DFT results

We ran HSE06 on wurtzite AlN with B on 4.17% of the cation sites and La on 4.17% of the cation sites (stress-free, one quasi-random Al44B2La2N48 cell, single domain) (remark: not checked against measurements) and found that its elastic constant C11 is 369 GPa, its elastic constant C12 is 140 GPa, its elastic constant C13 is 113 GPa, its elastic constant C33 is 364 GPa and its elastic constant C44 is 109 GPa.
When tetragonal (P42/nmc) ZrO2 co-doped with Y on 6.25% and Si on 3.12% of the cation sites, with compensating vacancies on 1.56% of the O sites (zero pressure, one Zr29Y2SiO63 SQS) is calculated with r2SCAN+rVV10 (remark: not checked against measurements), the mean optical permittivity is 4.94.
When a Zn atom (with a share of the trapped electrons; neighbours O at 2.01, 2.02 and 2.03 Å; nearest metal Zn at 2.56 Å; 1.86 Å from the defect) at an O vacancy holding one H (charge -1; as H on metal; the missing O was bonded to 1 In and 2 Zn; nearest metals In at 1.7 Å, Zn at 1.8 Å, Zn at 1.9 Å, Zn at 2.5 Å and Zn at 3.2 Å) in InGaZnO4 (amorphous, low density, 5.24 g/cm³) is calculated with r2SCAN (remark: not checked against measurements; a learned potential made the glass; metals trap two of the electrons, and in HSE06 such forms are almost never as stable as charge +1; without the cell's charged background, about 0.2 eV higher per unit of positive charge; with the core hole its sign may differ), the initial-state Zn 1s binding-energy shift (relative to its element's mean in the defect-free film) is 0.80 eV and the initial-state Zn 1s binding-energy shift (relative to the same atom without the defect) is 0.86 eV.
We ran HSE06 on nitrogen incorporated in place of oxygen in an amorphous oxide of In, Ga and Zn in the atomic ratio 2:1:2 (E_F − E_CBM = 0, vs. ½N2 and ½O2) (remark: a learned potential made the glass; not checked against measurements, and a related check on crystals missed) and found that its standard deviation over sites of the formation energy (charge +1) is 0.44 eV and its standard deviation over sites of the formation energy (charge -1) is 0.28 eV.